Computed values

Compound, Theory, Remark, Result
P-3m1 CaCd2Sb2(0001) on Fm-3m RaF2(111), r²SCAN+rVV10, -, interfacial work of separation 0.70 J m⁻²; d_min (film–substrate) 2.33 Å; interface dipole 1.14 eV
Lu2O3(110) with a PtSi(101) overlayer, r²SCAN+rVV10, this method failed a lab check: work of separation, interfacial work of separation 1.38 J m⁻²